DFT results

crystal  space group  theory  result
FeNiAu2  P4mm  r2SCAN  average net Bader charge per Fe atom 0.65 e; average net Bader charge per Ni atom -0.05 e; average net Bader charge per Au atom -0.30 e
CaGdNi2Zn  Imm2  r2SCAN  average net Bader charge per Ca atom 1.27 e; average net Bader charge per Gd atom 1.28 e; average net Bader charge per Ni atom -1.02 e; average net Bader charge per Zn atom -0.51 e
CsCuFe2I8  C2/m  r2SCAN+U+rVV10  average net Bader charge per Cs atom 0.85 e; average net Bader charge per Cu atom 0.53 e; average net Bader charge per Fe atom 1.11 e; average net Bader charge per I atom -0.45 e
BaPt6Sb4  I-42m  r2SCAN  average net Bader charge per Ba atom 1.31 e; average net Bader charge per Pt atom -0.63 e; average net Bader charge per Sb atom 0.62 e
Ag3NpI2Br6  C2/m  r2SCAN+U  average net Bader charge per Ag atom 0.52 e; average net Bader charge per Np atom 2.16 e; average net Bader charge per I atom -0.25 e; average net Bader charge per Br atom -0.54 e
Mg16IrAl12  Cm  r2SCAN  average net Bader charge per Mg atom 1.42 e; average net Bader charge per Ir atom -4.60 e; average net Bader charge per Al atom -1.51 e
YBi2TaO7  Imma  r2SCAN  average net Bader charge per Y atom 2.27 e; average net Bader charge per Bi atom 2.00 e; average net Bader charge per Ta atom 3.05 e; average net Bader charge per O atom -1.33 e
CsRbSn2Cl6  C2/c  r2SCAN+rVV10  average net Bader charge per Cs atom 0.88 e; average net Bader charge per Rb atom 0.88 e; average net Bader charge per Sn atom 1.23 e; average net Bader charge per Cl atom -0.71 e
ScZrCu4Al2  P4/mmm  r2SCAN  average net Bader charge per Sc atom 1.49 e; average net Bader charge per Zr atom 1.46 e; average net Bader charge per Cu atom -1.16 e; average net Bader charge per Al atom 0.84 e
Sr6Au2Zn  Fmmm  r2SCAN+rVV10  average net Bader charge per Sr atom 0.97 e; average net Bader charge per Au atom -2.04 e; average net Bader charge per Zn atom -1.77 e
Ta2O3(SeO3)2  P2_1/c  r2SCAN  average net Bader charge per Ta atom 3.09 e; average net Bader charge per Se atom 2.19 e; average net Bader charge per O atom -1.17 e
KSbIF3  P-1  r2SCAN  average net Bader charge per K atom 0.90 e; average net Bader charge per Sb atom 2.01 e; average net Bader charge per I atom -0.60 e; average net Bader charge per F atom -0.77 e